Computed values

* (0001) surface of fluorinated α-Al2O3, 10.2 F atoms/nm², ligand transfer F* + AlCl2(CH3) → Cl* + AlFCl(CH3), which hands Cl to a top Al atom (originally bonded to 2 O and 2 F), 1.37 nm² supercell: RPBE//r2SCAN+rVV10 (remark: not checked against measurements; the starting site has a lower form) reactant adsorption energy before reaction (negative means binding) -0.66 eV, ΔE (separated reactants → separated products) 0.03 eV, reaction energy before product desorption, relative to the separated reactants -0.17 eV, desorption energy of the gaseous reaction product 0.20 eV